| Compound | Case | Method | Germanium-73 quadrupole coupling constant (QCC) [MHz] | Spin density integrated over the atom's Voronoi cell [electrons] |
|---|---|---|---|---|
| alpha-quartz GeO₂ | Al–Si defect pair (Al_Ge–Si_Ge), charge +1, spin 1, about C1 symmetry, nucleus: Ge with 4 O at 1.71 to 1.86 Å, 1.86 Å from the atom with the most spin | DD-PBE0 on HSE06 geometries | -62.1 | -0.010 |